r2SCAN predicts that Zn on Ga's site at the Ga core of the Lomer edge dislocation in GaP (F-43m) (Burgers vector 1/2⟨110⟩, line along ⟨110⟩, glide plane (001), core structure: 5/7 ring, one defect per 15.4 Å of line) (remark: the crystal between the cell's cores is strongly sheared) has a nearest-neighbor distance of Zn at the dislocation core, charge state -1 of 2.32 angstrom, a q_Löwdin(Zn) at the dislocation core, defect charge q = -1 of 1.28 e, a distance from the dislocation core center to the most stable site, q = -1 of 8.8 angstrom and an excess Voronoi cell volume in the defect-free core at its preferred segregation site (charge state -1) of 1.3 %.